Simulation summary

Within rev-vdW-DF2, MnZnPBr (R3m) is found to have a lattice constant a of 3.828 Å, a lattice constant c of 19.35 Å, a density of 4.689 g/cm³ and a mean distance to the nearest neighbour of 2.519 Å.